Simulation summary

La3Al (Pm-3m)
functional: r²SCAN+rVV10
net magnetic moment: 0.00 μB/atom

MgZrOsSn (F-43m)
functional: r2SCAN
net magnetic moment: 0.00 μB/atom

perovskite MnVO3 (Pnma)
functional: r2SCAN
remark: the magnetic order is undecided
net magnetic moment: 1.20 μB/atom

KPb2MgZnV3O12 (Cc)
functional: r²SCAN+U
net magnetic moment: 0.00 μB/atom

MnBeB3 (P2/m)
functional: r2SCAN
remark: the magnetic order is undecided
net magnetic moment: 0.01 μB/atom

NaBi3 (Pmmm)
functional: r²SCAN+rVV10
net magnetic moment: 0.00 μB/atom

PbTiO3 (Pbam)
functional: r²SCANh
net magnetic moment: 0.00 μB/atom

Mg2AlSbN4 (I-4)
functional: r²SCAN+rVV10
net magnetic moment: 0.00 μB/atom

Cs4RbSnP3 (P21/c)
functional: r²SCAN+rVV10
net magnetic moment: 0.00 μB/atom

LiAlP2S6 (P-31c)
functional: HSE06+D3
net magnetic moment: 0.00 μB/atom

RbGdTi2O6 (Cmc21)
functional: r2SCAN
net magnetic moment: 0.00 μB/atom

LaSbSiO6 (P312)
functional: r2SCAN
net magnetic moment: 0.00 μB/atom

Bi2CuO4 (P4/ncc)
functional: r²SCAN+U
net magnetic moment: 0.00 μB/atom

InZr3Se4 (Pm-3m)
functional: PBEsol
net magnetic moment: 0.00 μB/atom

ScSnSe3 (P-31m)
functional: r²SCAN+rVV10
net magnetic moment: 0.00 μB/atom

Pd3Pt2GaI2 (I-4m2)
functional: r2SCAN
net magnetic moment: 0.00 μB/atom

VB2O5 (C2)
functional: r²SCAN+U
net magnetic moment: 0.00 μB/atom

BaCdGeS4 (Fdd2)
functional: r²SCAN+rVV10
net magnetic moment: 0.00 μB/atom

CuGaSi2As4 (Pc)
functional: HSE06
net magnetic moment: 0.00 μB/atom

Zn5O4S (Pnma)
functional: r2SCAN
net magnetic moment: 0.00 μB/atom

Sc2Hf5N8 (I4/mmm)
functional: r2SCAN
net magnetic moment: 0.00 μB/atom

Y3Al5Si (P-62m)
functional: PBEsol
net magnetic moment: 0.00 μB/atom

Hg3In2 (I-43d)
functional: r2SCAN
net magnetic moment: 0.00 μB/atom

HfTiNb4O8N4 (Pc)
functional: HSE06
net magnetic moment: 0.00 μB/atom

OsSi2 (Cmce)
functional: r2SCAN
net magnetic moment: 0.00 μB/atom

HgGa2SiP4 (I-4)
functional: HSE06
net magnetic moment: 0.00 μB/atom

LiMg2AlS4 (I-42m)
functional: r2SCAN
net magnetic moment: 0.00 μB/atom

BiMgVO5 (P21/c)
functional: HSE06
net magnetic moment: 0.00 μB/atom

Cs4Al2O4(O2) (P2/m)
functional: r2SCAN
net magnetic moment: 0.00 μB/atom

Tm3S4 (C2/m)
functional: r2SCAN
remark: 4f moments left out
net magnetic moment: 0.00 μB/atom

Pr2MgNiO6 (P21/m)
functional: r2SCAN
remark: 4f moments left out
net magnetic moment: 0.00 μB/atom

bismuth sesquioxide (Fd-3m)
functional: r²SCAN+rVV10
net magnetic moment: 0.00 μB/atom